formula & symmetry & case & functional & remark & result \\
\hline
a-InGaZnO$_4$ & - & O atom (of a hydroxyl; neighbours Ga at 1.90 Å (which has 4 O), In at 2.32 Å (6 O); H at 0.982 Å; 0.98 Å from the defect) at interstitial H (charge -1; as a hydroxyl; nearest metals Ga at 2.4 Å, Zn at 2.6 Å, In at 2.8 Å, Ga at 3.1 Å and Zn at 3.3 Å) & HSE06 ΔSCF on r2SCAN geometries & a learned potential made the glass; metals trap two of the electrons, and in HSE06 such forms are almost never as stable as charge +1; includes a lasting rearrangement of the glass; without the cell's charged background, about 0.2 eV higher per unit of positive charge & O 1s core-level shift (CLS) from the mean O binding energy in the pristine film 1.32 eV \\
amorphous HfO$_2$ layer between (001)-oriented TiN electrodes & - & O atom (bonded to 1 Al at 1.84 Å and 2 Hf at 2.01 to 2.15 Å; bonded to the added Al; 4.4 Å into the amorphous HfO2 from the electrode's outer plane) at Al on N's site (2.6 Å into the amorphous HfO2 from the electrode's outer plane) in a stack & LAK ΔSCF on r2SCAN geometries & atoms' shifts narrowly missed their lab check; one small model of the interface; the stack has a lower, rebuilt form; includes a wider rearrangement of the stack; atoms move off their sites & O 1s binding energy shift with respect to the same atom without the defect 1.20 eV \\
alpha-quartz SiO$_2$ & P3$_2$21 & silicon vacancy, charge 0, atom: O with 2 O at 1.45 to 1.46 Å, part of the defect & HSE06 ΔSCF on r2SCAN geometries & such values missed their lab check & O 1s BE shift vs. pristine crystal 3.14 eV \\
bare monoclinic ZrO2(-111) & - & O atom (bonded to C, and to Zr of the surface; accepting an H bond from O) of intact adsorbed acetylacetone (enol), coverage 0.75 per nm² & HSE06 ΔSCF on r2SCAN+rVV10 geometries & not checked against measurements; at best metastable, as a reacted form is lower & core-level shift (CLS) of O 1s with respect to O bound to C in the free acetylacetone molecule -1.31 eV \\
a-InGaZnO (In:Ga:Zn = 2:1:3) & - & O atom (of a hydroxyl; neighbours Zn at 2.16 Å (which has 6 O), In at 2.19 Å (5 O), Zn at 2.28 Å (5 O); H at 0.974 Å; 0.97 Å from the defect) at interstitial H (charge -1; as a hydroxyl; nearest metals Zn at 2.5 Å, Zn at 2.5 Å, Zn at 2.6 Å, In at 2.7 Å and In at 2.7 Å) & LAK ΔSCF on r2SCAN geometries & a learned potential made the glass; metals trap two of the electrons, and in HSE06 such forms are almost never as stable as charge +1; includes a lasting rearrangement of the glass; without the cell's charged background, about 0.2 eV higher per unit of positive charge & O 1s core-level shift (CLS) from the mean O binding energy in the pristine film 0.97 eV \\
overlayer of Al$_2$O$_3$ on (001)-oriented In$_{0.5}$Ga$_{0.5}$As terminated by arsenic atoms & - & O atom (bonded to 3 Al at 1.76 to 1.88 Å; 4.9 Å into the amorphous Al2O3 from the interface) in a stack & PBEsol ΔSCF on HSE06 geometries & atoms' shifts narrowly missed their lab check; one small model of the interface; the alloy is an ordered stand-in & E$_B$ − ⟨E$_B$⟩ for O 1s (average taken inside the amorphous Al$_2$O$_3$) -0.57 eV; initial-state ΔBE(O 1s) vs. mean line in the a-Al$_2$O$_3$ interior -0.54 eV; screening contribution to the O 1s binding energy shift relative to the average in the amorphous Al$_2$O$_3$ interior -0.03 eV \\
monoclinic HfO2 & P21/c & interstitial O, charge 0, on the O site with 3 Hf at 2.04 to 2.14 Å, atom: O with 1 O at 1.49 Å and 3 Hf at 2.15 to 2.28 Å, bonded to the defect's own O & r2SCAN ΔSCF & such values missed their lab check & O 1s core-level shift relative to the same site in the perfect crystal 2.63 eV; O 1s core-level shift with respect to the site-averaged pristine bulk value 2.38 eV; initial-state component of the oxygen 1s XPS chemical shift, referenced to the same crystallographic site in the defect-free host 2.60 eV; final-state relaxation contribution to the O 1s BE shift from the perfect-lattice value at the same site 0.03 eV \\
amorphous In-Zn oxide (In:Zn = 1:3) & - & O atom (of a hydroxyl; neighbours Zn at 1.95 Å (which has 4 O), Zn at 1.98 Å (4 O), In at 2.28 Å (4 O); H at 1.030 Å; 1.03 Å from the defect) at interstitial H (charge -1; as a hydroxyl; nearest metals Zn at 2.3 Å, Zn at 2.3 Å, Zn at 2.4 Å, Zn at 2.5 Å and Zn at 2.7 Å) & LAK ΔSCF on r2SCAN geometries & a learned potential made the glass; it may ionize in a larger cell; metals trap two of the electrons, and in HSE06 such forms are almost never as stable as charge +1; includes a lasting rearrangement of the glass; without the cell's charged background, about 0.2 eV higher per unit of positive charge & O 1s core-level shift (CLS) from the mean O binding energy in the pristine film 0.66 eV \\
c-In$_2$O$_3$ & - & hydrogen–oxygen complex (H$_{\mathrm{i}}$–O$_{\mathrm{i}}$), charge +1, atom: O with 1 H at 1.03 Å, 4 In at 2.23 to 2.41 Å and 1 O at 2.42 Å, 1.0 Å from the defect & PBEsol ΔSCF on r2SCAN geometries & such values missed their lab check & O 1s BE shift vs. pristine crystal 1.59 eV \\
bare Si(100), with buckled dimers (p(2×2)) & - & O atom (bonded to H and C) of intact adsorbed CF3COOH, coverage 0.85 per nm² & HSE06 ΔSCF on r2SCAN+rVV10 geometries & not checked against measurements; at best metastable, as a reacted form is lower & O 1s BE shift (ref. O bound to H and C in CF$_3$COOH gas) -3.38 eV \\
Si$_3$N$_4$ (amorphous, 4.3 NH$_2$ + 4.3 NH per nm²) & - & O atom (in C6MoO6; bonded to C; 2.2 Å above the adsorbate-free surface's top heavy atom; one of 4 alike) of reacted Mo(CO)6 (turned into C6H2MoNO6 (with NH2 from the slab, on Si)), adsorbed at an areal density of 0.86/nm² & r2SCAN ΔSCF on r2SCAN+rVV10 geometries & not checked against measurements; one small patch, and a learned potential made the glass; the surface is metastable, as it has a lower form; other products may be lower & core-level O 1s binding-energy shift (relative to O bonded to C in gaseous hexacarbonylmolybdenum) -2.51 eV; initial-state part of the O 1s shift (relative to O bonded to C in gaseous hexacarbonylmolybdenum) -1.56 eV; final-state (screening) part of the O 1s shift (relative to O bonded to C in gaseous hexacarbonylmolybdenum) -0.95 eV \\
Ru(0001)-p(2×2)-O (θ = 1/4, hcp sites) & - & O atom (bonded to C and Al, and to Ru of the surface) of intact adsorbed AlMe2(OiPr), adsorbed at an areal density of 0.99/nm² & r2SCAN ΔSCF on r2SCAN+rVV10 geometries & not checked against measurements & core-level O 1s binding-energy shift (relative to O bonded to C and Al in gaseous AlMe2(OiPr), after adding the adsorbate-free surface's work function) -0.87 eV; initial-state part of the O 1s shift (relative to O bonded to C and Al in gaseous AlMe2(OiPr), after adding the adsorbate-free surface's work function) 1.80 eV; final-state (screening) part of the O 1s shift (relative to O bonded to C and Al in gaseous AlMe2(OiPr), after adding the adsorbate-free surface's work function) -2.67 eV \\